Simulation summary

formula  space group  theory  result
tetragonal HfScS  P4/nmm  SOGGA11  density of states within about 0.2 eV of the Fermi energy 0.533 states/eV per atom
cubic AlNiPdZr  F$\bar{4}$3m  DFT-HSE06  density of states within about 0.2 eV of the Fermi energy 0.584 states/eV per atom; Fermi-surface average of v$_{F}$ 4.469 10⁵ m/s